## La2SbO (P4/nmm)
r2SCAN results
ρλ product: 22.3 10⁻¹⁶ Ω m²
resistivity–mean free path product along the most favorable axis: 16.0 10⁻¹⁶ Ω m²
ρ$_{0λ}$ along the worst transport axis: 106.6 10⁻¹⁶ Ω m²
spin polarization of the current (negative for minority spin): 0.00 %

## InBa$_2$O$_3$Cl (P4/nmm, no. 129)
the Bethe-Salpeter equation for an X-ray absorption spectrum (on r2SCAN's bands) results
remark: at one of O's 2 sites
Bethe–Salpeter O 1s photoabsorption cross section at the lowest-energy peak: 1.55 Mb

## ZnNi$_5$Fe$_4$ (Pmmm, no. 47)
r2SCAN results
mean atomic volume: 11.3 Å³/atom

## Ba$_2$Ge$_3$ (Cmcm, no. 63)
r2SCAN results
spin polarization of the current (negative for minority spin): 0.00 %
lowest plasma frequency ω$_p$ along any direction: 1.23 eV
highest Drude plasma frequency along any direction: 4.76 eV
ρλ product: 24.2 10⁻¹⁶ Ω m²
resistivity–mean free path product along the most favorable axis: 11.1 10⁻¹⁶ Ω m²
ρ$_{0λ}$ along the worst transport axis: 145.4 10⁻¹⁶ Ω m²